Calculated properties

Calculations on SiI* → I* + Si* on the Si-terminated (110) surface of Mo5Si3 with rev-vdW-DF2 (remark: an earlier saddle may be higher) yield a TS Si···I distance (bond cleavage) of 3.99 Å, an abs(ν_imag) at the TS, rigid slab of 57 cm⁻¹, a net QTAIM charge on the adsorbate in the transition state of -0.28 e and an E_ZPE(TS) − E_ZPE(IS) of -0.02 eV. Calculations on the reaction cyclo[C(CH3)(SiI)CHCHCHCH]* → cyclo[C(CH3)(Si)CHCHCHCH]* + I* on Si-terminated ZrSi2(021) (axes c < a < b) with rev-vdW-DF2 yield a TS Si···I distance (bond cleavage) of 2.93 Å, an abs(ν_imag) at the TS, rigid slab of 27 cm⁻¹, a net QTAIM charge on the adsorbate in the transition state of -0.40 e and an E_ZPE(TS) − E_ZPE(IS) of 0.00 eV. With rev-vdW-DF2, we obtain for SiI2OC(CH3)(CHC(CH3)(O))* → SiIOC(CH3)(CHC(CH3)(O))* + I* on Co/Si-terminated CoSi2(110) a TS Si···I distance (bond cleavage) of 3.31 Å, an abs(ν_imag) at the TS, rigid slab of 74 cm⁻¹, a net QTAIM charge on the adsorbate in the transition state of -1.86 e and an E_ZPE(TS) − E_ZPE(IS) of -0.02 eV. With rev-vdW-DF2, we obtain for SiI3* → SiI2* + I* on Si-terminated HfSi(210) (b < c < a) (remark: further bonds break past the saddle) a TS Si···I distance (bond cleavage) of 3.34 Å, an abs(ν_imag) at the TS, rigid slab of 2 cm⁻¹, a net QTAIM charge on the adsorbate in the transition state of -0.88 e and an E_ZPE(TS) − E_ZPE(IS) of 0.00 eV.